Simulation summary

| formula | case | theory | remark | harmonic wavenumber [cm-1] | harmonic wavenumber with D in place of H [cm-1] |
|---|---|---|---|---|---|
| SiO2(101) (α-cristobalite, 4.9 single silanols/nm²) | band of the Hf-N stretch of N bonded to two C and Hf (mixed with the skeletal bend at N bonded to two C and Hf; symmetric N-C stretch of CH3 bonded to N; one mode per cell) at the reacting site before the step O-Hf(C5H5)(NMe2)(OH)* + H2O → O-Hf(C5H5)(OH)2* + HNMe2 (earlier: HfCp(NMe2)3 binds at O-H and loses NMe2 as HNMe2, then H2O replaces the grafted group's NMe2 with OH, releasing HNMe2), 1.6 nm² per periodic cell | r²SCAN+rVV10 | such values missed their lab check in r2SCAN+rVV10 | 540 | 473 |